compound  space group  theory  result
F$_8$Gd$_2$Sr  C2/m, #12  r2SCAN  electrons per atom (filled shells, Gd 5d) 0.9; band centre from the valence band top (filled shells, Gd 5d) -2.54 eV; electrons per atom (filled shells, Gd 4f) 7.1; band centre from the valence band top (filled shells, Gd 4f) -0.71 eV; electrons per atom (filled shells, F 2p) 5.6; band centre from the valence band top (filled shells, F 2p) -1.69 eV
Fe$_2$Sb$_3$Te  Pm, #6  r2SCAN  electrons per atom (filled shells, Te 5s) 1.8; band centre from the Fermi level (filled shells, Te 5s) -11.98 eV; electrons per atom (filled shells, Te 5p) 4.2; band centre from the Fermi level (filled shells, Te 5p) -3.80 eV
CoInRhZr  F$\bar{4}$3m, #216  r2SCAN  electrons per atom (filled shells, In 5s) 1.1; band centre from the Fermi level (filled shells, In 5s) -6.64 eV; electrons per atom (filled shells, In 5p) 2.5; band centre from the Fermi level (filled shells, In 5p) -3.09 eV
BaRh2Bi2  Fddd  r2SCAN+rVV10  electrons per atom (filled shells, Bi 6p) 3.5; band centre from the Fermi level (filled shells, Bi 6p) -3.25 eV